Crystal	Space group	Case	Functional	Remark	Result
diamond-cubic germanium	Fd-3m	Ge_i, at the measured lattice, charge 0	r2SCAN meta-GGA	such values missed their lab check; one k-point can split like atoms by about 0.3 eV	initial-state Ge 2p binding-energy shift from the perfect crystal (mean over 2 atoms 1.3 Å from the defect's centre) -0.28 eV; initial-state Ge 2p binding-energy shift from the perfect crystal (mean over 2 atoms 2.4 Å from the defect's centre) 0.18 eV; initial-state Ge 2p binding-energy shift from the perfect crystal (mean over 2 atoms 2.9 Å from the defect's centre) -0.29 eV; initial-state Ge 2p binding-energy shift from the perfect crystal (mean over 4 atoms 3.7 Å from the defect's centre) 0.10 eV; initial-state Ge 2p binding-energy shift from the perfect crystal (mean over 2 atoms 4.2 Å from the defect's centre) -0.14 eV; initial-state Ge 2p binding-energy shift from the perfect crystal (mean over 4 atoms 4.6 Å from the defect's centre) 0.04 eV
zinc-blende SiGe	-	Rh_Si, an ordered alloy, charge +1	r2SCAN meta-GGA	such values missed their lab check; one k-point can split like atoms by about 0.3 eV	initial-state Ge 2p binding-energy shift from the perfect crystal (mean over 4 atoms 2.4 Å from the defect's centre) 0.31 eV